Calculated properties

With r²SCAN on HSE06 geometries, we obtain for F on O's site next to Nb on Hf's site in monoclinic HfO2 in P21/c (charge +1, spin 1/2, on the O site with 3 Hf at a mean 2.08 Å, about C1 symmetry, nucleus: O with 1 Nb at 2.14 Å and 3 Hf at 2.14 to 2.26 Å, 2.14 Å from the atom with the most spin) (remark: in a test radical the isotropic part was over 25% off the all-electron value) an isotropic ¹⁷O hyperfine constant A_iso of -3.21 MHz and a ¹⁷O anisotropic HFCC A_aniso (A∥ = A_iso + 2A_aniso) of -4.27 MHz.

Calculations on the (10-10) surface plane of SiO2 in P3_121 (α-quartz structure, 17.0 Å slab, relaxed in the 1×1 cell, a corrugated cut whose sides interlock by 1.15 Å, with O outermost on both sides, on one of the slab's two faces, for the outermost O atom) with DFT (r2SCAN) (remark: the slab may have begun to change phase, so it may depend on the thickness; may depend on the slab's thickness) yield a Δz from the ideal bulk site (positive outward, lowest of 2 distinct values) of -2.38 Å, an outward displacement from the bulk site, higher of its 2 distinct values of 0.29 Å, a minimum of 2 distinct lateral relaxations relative to the bulk site of 1.35 Å, a Δr_∥ from the bulk site, the larger of its 2 distinct values of 1.68 Å, a net Bader charge, the lower of its 2 different values of -1.62 e and a net Bader charge, the higher of its 2 different values of -1.46 e.